First-principles data

Q: What does rev-vdW-DF2 give for InMe3 adsorbed on bare Pt(111) (coverage 0.94 per nm², reacted: split into InCH3 (on Pt) and 2 × CH3 (on Pt), 2 In-C bonds opened) (remark: the same calculation in r2SCAN+rVV10 missed its lab check)?
A: The reactive chemisorption energy, gas-phase reference (negative = exothermic) is -3.86 eV.

Q: What does r²SCAN give for an In atom (bonded to 6 O; 2.53 Å from the defect) at interstitial H (charge +1; as a hydroxyl; nearest metals Ga at 2.4 Å, Ga at 2.5 Å, In at 2.5 Å, In at 2.6 Å and Ga at 3.1 Å) in amorphous In-Ga oxide (In:Ga = 1:1) (remark: not checked against measurements; a learned potential made the glass; without the cell's charged background, about 0.2 eV higher per unit of positive charge; with the core hole its sign may differ)?
A: The initial-state In 1s core-level shift (CLS) from the mean In binding energy in the defect-free film is -0.09 eV and the initial-state In 1s core-level shift (CLS) from the same atom's binding energy in the pristine structure is 0.20 eV.

Task: estimate the r²SCAN+rVV10 result for the reaction O-AlCl2* + H2O → O-AlCl(OH)* + HCl (co-reactant's ligand exchange; following O-H* + AlCl3 → O-AlCl2* + HCl; the grafted Al is bonded to one O and one OH of the surface) on amorphous InGaZnO<sub>4</sub> with 6.9 OH groups per square nanometer (1.16 nm² surface cell) (remark: not checked against measurements; one patch of a glass that a learned potential made).
Answer: pre-reaction adsorption energy, negative when bound -0.98 eV, reaction energy from separated reactants to separated products 0.40 eV, energy of the separated products relative to the separated reactants, at the best site found 0.24 eV, reaction energy from separated reactants to adsorbed products, before desorption -0.14 eV and energy needed to release the adsorbed product into the gas phase 0.53 eV

Task: estimate the ωB97M-V//ωB97X-D3(BJ) result for the gas-phase dissociative electron attachment e⁻ + PH2(SiMe3) → PH(SiMe3) + H⁻ (remark: not checked against measurements).
Answer: thermodynamic energy threshold E<sub>thr</sub> at 0 K 2.73 eV